First-principles data

Calculations on the reaction Sc(CH3CH(CH2)CH3)Cp2* → ScCp2* + CH3CH(CH2)CH3* on Al/Sc-terminated Al3Sc(111) with r2SCAN+rVV10//rev-vdW-DF2 (remark: the same calculation in rev-vdW-DF2 missed its lab check; a pose with a barely broken bond is lower) yield a forward barrier Ea,fwd, referenced to the adsorbed reactant of 0.27 eV.
Calculations on a shorted metal-ferroelectric-metal structure of Pca2_1 Hf0.5Zr0.5O2(001) with Mo(110) as top and bottom electrodes (8 cation planes thick, ordered alloy, bcc Mo strained to fit the film, abrupt single-domain model, polarization counted from cubic fluorite, polarized from bottom to top, with one O vacancy between cation planes 2 and 3 from the bottom, on a site that is fourfold in the bulk, one per 79 Å², neutral cell) with RPBE on r2SCAN+rVV10 geometries (remark: not checked against measurements) yield an uncorrected E_vac relative to O2 at 0 K of 5.46 eV.
Calculations on antipolar orthorhombic (Pbca) HfO2 with Ba on 3.12% of the cation sites and compensating vacancies on 1.56% of the O sites (clamped to the polar phase's (001) plane at +1% biaxial strain, in its own lowest orientation, one quasi-random Hf31BaO63 cell) with r2SCAN+rVV10 (remark: not checked against measurements) yield a ΔE relative to the polar Pca2_1 film of -24.8 meV per formula unit.
Calculations on wz-AlN with a cation-site Lu concentration of 33.3% ((0001) film, biaxial strain ε = -2%, one quasi-random cation arrangement in an Al32Lu16N48 cell) with PBEsol (remark: the same calculation in r2SCAN+rVV10 missed its lab check) yield an electromechanical coupling factor kt² of 9.3 %.
Calculations on model 2 of the a-SiO2/a-InGaZnO4 interface with a nearby O vacancy and added F (depth in a-InGaZnO4 = 6.4 Å, relative to interface 2) with HSE06 (remark: one site in one model; includes a wider rearrangement of the stack; a lower structure may be missing; not checked against measurements) yield a F binding energy relative to interstitial F 7.0 Å into a-InGaZnO4, positive if bound, EF at the VBM of a-InGaZnO4 of -2.03 eV, a binding energy (positive if bound) relative to interstitial F 7.0 Å into the amorphous InGaZnO4, Fermi level at mid-gap of amorphous InGaZnO4 of 1.05 eV and an Eb (positive if bound) vs. interstitial F 7.0 Å into amorphous InGaZnO4, EF at the conduction band minimum of amorphous InGaZnO4 of 1.05 eV.
With ωB97X-D3(BJ), we obtain for gaseous SiH2(NEt2)2 (name: bis(diethylamino)silane (BDEAS)) a distance from the silicon centre to a ligand hydrogen atom of 1.491 angstrom, a distance from the silicon centre to a ligand nitrogen atom of 1.712 angstrom, an angle subtended at Si by two H atoms of 111 deg, a H-Si-N bond angle (min.) of 104 deg, a widest H–Si–N angle of 113 deg and an angle subtended at Si by two N atoms of 113 deg.
With r2SCAN ΔSCF, we obtain for Ga-site Si next to a Ga vacancy in InGaZnO4 (IGZO) (P2/m, #10) (Ga and Zn ordered in rows, charge -2, atom: O with 1 Ga at 1.80 Å and 2 Zn at 1.89 to 2.00 Å, 2.2 Å from the defect) (remark: such values missed their lab check) an O 1s core-level shift relative to the same site in the perfect crystal of -1.85 eV, an O 1s core-level shift with respect to the site-averaged pristine bulk value of -1.58 eV, an initial-state O 1s binding-energy shift with respect to the corresponding site in the pristine crystal of -1.88 eV and a final-state contribution to the O 1s core-level shift relative to the same site in the perfect crystal of 0.03 eV.
Calculations on the initial uptake of dicarbonyl(methylcyclopentadienyl)(nitrosyl)molybdenum with no inhibitor on bare Mo(110) as against amorphous TiO2 with 4.1 × 10¹⁴ OH/cm² (precursor partial pressure 10 Pa) with transition-state theory on optB88-vdW//r2SCAN+rVV10 (no better than guessing on published processes) (remark: r2SCAN+rVV10 missed its lab check on sticking probabilities; first steps on ideal surfaces, not a film's selectivity; one patch of a glass that a learned potential made; this approach missed its lab check on selectivity; uptake on Mo(110) may be too high) yield a log10(R_Mo(110)/R_TiO2) for uptake at 150 °C of 6.3, a log10(R_Mo(110)/R_TiO2) for uptake at 250 °C of 5.3 and a log10(R_Mo(110)/R_TiO2) for uptake at 350 °C of 4.8.
Calculations on a free-standing 0.76 nm thick (110) film of Cu (Fm-3m) (6 atomic layers, with 5.5 H atoms/nm² adsorbed in an ordered layer on the top face) with r²SCAN yield an electronic density of states D(EF) per atom of the conducting material of 0.239 states/(eV atom).
Calculations on GaAs (F-43m) with Si on 3.7% of the As sites (8.1×10²⁰ cm⁻³) (periodic array of neutral dopants, at the undoped r2SCAN lattice, no spin-orbit coupling) with TASK on r2SCAN geometries (remark: not checked against measurements) yield an E_VBM − EF (pristine host, rigid bands, equal hole concentration) of 0.263 eV and an electronic density of states at EF from the undoped band structure, held rigid with the same number of valence band holes of 4.9e+21 per eV per cm³.
With HSE06, we obtain for an O vacancy near the interface of amorphous Al2O3 on amorphous InGa3Zn2O8 (3.0 Å into the amorphous Al2O3 from interface 1, at a site bonded to 3 Al) (remark: one site in one model) an integrated spin density in charge state +1 of 1 μB, a shortest Al-Al distance across the vacancy in charge state +1 of 3.11 angstrom and a maximum on-site spin moment from Hirshfeld partitioning, on Al, charge state +1 of 0.36 μB.
Calculations on tetrakis(dimethylamido)titanium adsorbed on amorphous SiO2 with a methylated surface, used as a model of SiOCH, having 2.8 Si-CH3 and 1.4 OH per square nanometer (supercell area of 1.45 nm²) with r2SCAN+rVV10 (remark: not checked against measurements; one patch of a glass that a learned potential made; the slab may have a lower form) yield an E_ads of the molecule (negative = bound) of -0.97 eV.